Relaxed structures from a DFT study of the aqueous cleavage of the Si-Si bond of SiH2(OH)-SiH3 (a cluster model of silicon) by water (helped by H3PO4); 3 further explicit waters

They can include metastable forms and fragments. Learned potentials proposed many of the starting structures.

The reactants' complex (17 H, 9 O, 1 P and 2 Si atoms, singlet), relaxed in B3LYP-D4 in a continuum of water:
29
pbc="F F F"
O 0.169 -1.99 -0.009
Si 1.409 -2.58 0.933
Si 2.465 -0.872 2.16
O -2.283 -1.284 0.88
O -0.596 2.87 -1.109
P -0.616 1.533 -0.318
O -0.41 1.997 1.163
O -2.085 0.977 -0.454
O 0.404 0.534 -0.776
O -1.434 0.393 2.9
O -0.134 2.751 -3.612
O 1.109 0.359 -3.412
H 0.274 -1.059 -0.356
H 2.415 -3.276 0.084
H 0.804 -3.587 1.84
H 3.566 -1.463 2.969
H 3.046 0.154 1.256
H 1.51 -0.206 3.083
H -1.461 -1.747 0.577
H -3.017 -1.909 0.786
H -0.435 2.818 -2.129
H -0.78 1.367 1.882
H -2.243 0.092 0.006
H -0.752 -0.037 3.44
H -1.796 -0.318 2.32
H -0.95 2.689 -4.133
H 0.306 1.862 -3.696
H 0.649 -0.392 -3.818
H 0.865 0.326 -2.455

The products' complex (17 H, 9 O, 1 P and 2 Si atoms, singlet), relaxed in B3LYP-D4 in a continuum of water:
29
pbc="F F F"
O 1.006 -1.562 0.016
Si 1.338 -1.325 -1.59
Si -3.025 -2.023 -0.596
O 2.707 -0.619 1.786
O -0.864 -0.238 1.262
P -0.508 1.242 1.635
O -1.275 2.18 0.654
O -1.176 1.51 3.043
O 0.955 1.499 1.743
O 1.144 0.253 -2.021
O -1.192 1.65 -1.827
O 2.363 2.079 -0.553
H 1.726 -1.332 0.681
H 0.348 -2.095 -2.364
H 2.73 -1.761 -1.843
H -2.293 -1.107 -1.502
H -2.064 -2.891 0.124
H -3.826 -1.239 0.375
H 2.714 -1.078 2.64
H 2.13 0.171 1.916
H -0.164 -0.764 0.753
H -1.243 1.945 -0.357
H -2.146 1.429 3.076
H 1.68 0.943 -1.523
H -3.938 -2.873 -1.402
H -1.942 1.09 -2.079
H -0.387 1.091 -1.972
H 3.301 1.903 -0.378
H 1.904 1.919 0.306

An intermediate (17 H, 9 O, 1 P and 2 Si atoms, singlet), relaxed in B3LYP-D4 in a continuum of water:
29
pbc="F F F"
O -0.182 -0.627 -1.035
Si -0.538 0.869 -1.829
Si 0.148 0.129 -4.057
O 4.216 0.061 2.585
O 1.806 -0.202 3.459
P 0.638 -0.099 2.438
O 0.969 -1.128 1.289
O -0.674 -0.366 3.102
O 0.721 1.331 1.789
O -1.068 1.429 -0.07
O -2.588 0.045 1.361
O -2.426 -2.062 -0.117
H 0.253 -1.268 -1.617
H -1.924 1.178 -2.292
H 0.432 2.006 -1.835
H 1.582 -0.276 -4.246
H -0.633 -0.991 -4.68
H -0.041 1.287 -4.994
H -2.664 -0.825 0.835
H 4.505 -0.73 2.099
H 2.753 -0.096 3.091
H 0.518 -0.929 0.409
H 4.279 0.784 1.939
H 0.038 1.459 1.031
H -1.416 2.333 -0.122
H -1.95 -0.15 2.124
H -1.638 -1.682 -0.566
H -2.016 0.674 0.719
H -3.099 -2.157 -0.809
